First-principles data

According to HSE06 + transition-state theory with a kT/h prefactor, an N vacancy near the Si3N4/polar-GaN interfaces (1.2 Å into the amorphous Si3N4 from interface 1, the Ga face, (0001), of GaN against Si3N4, total charge +2, reaction: H in the N vacancy → the vacancy + H on a nearby anion) (remark: one path at one site in one model; a higher saddle may be missing; more than one step, with one saddle converged; not checked against measurements) has an order of magnitude, log10(k/s⁻¹), of the forward rate with zero-point vibrational energy correction at 125 °C of -20.2 and an order of magnitude, log10(k/s⁻¹), of the forward rate with zero-point vibrational energy correction at 400 °C of -6.5.

According to CCSD(T)//ωB97X-D3(BJ), the ligand-exchange pathway from CuCl + SiH2I2 to CuI + SiH2ClI in the gas phase (remark: not checked against measurements; the saddle lies below the separated products; its basis overbinds saddles with such heavy atoms, so the barrier is probably too low) has a H(TS) − H(separated reactants) at 298 K on the singlet (S = 0) surface of -55.0 kJ mol⁻¹.

According to transition-state theory on r2SCAN+rVV10, the ligand transfer F* + Hhfac → hfac* + HF, which hands hfac to a top Al atom (originally bonded to 2 O and 2 F) on (0001) surface of fluorinated α-Al2O3, 10.2 F atoms/nm² (surface unit cell of 1.37 nm²) (remark: this method missed its lab check on barriers; the starting site has a lower form) has a lg(r/s⁻¹) per free surface site at 350 °C, starting from the gas at a pressure of 1 Torr of 4.1, a common logarithm of the elementary-step rate constant in s⁻¹ at 150 °C, referenced to the adsorbed state of 5.5, a common logarithm of the elementary-step rate constant in s⁻¹ at 250 °C, referenced to the adsorbed state of 6.8 and a common logarithm of the elementary-step rate constant in s⁻¹ at 350 °C, referenced to the adsorbed state of 7.7.

According to HSE06 ΔSCF, an N atom (bonded to 3 Si at 1.75 to 1.79 Å; 1.8 Å from the defect's centre; 1.3 Å into the amorphous Si3N4 from the interface) at a Si dangling bond (backed by three N) (charge 0; spin moment 1 μB; 2.4 Å into the amorphous Si3N4 from the interface) in a stack of SiO2/Si3N4 interface model 2 (remark: atoms' shifts narrowly missed their lab check; one small model of the interface; the mean of any spin-split line) has a ΔEB(N 1s) referenced to the average line position inside the a-Si3N4 layer without the defect of 0.32 eV.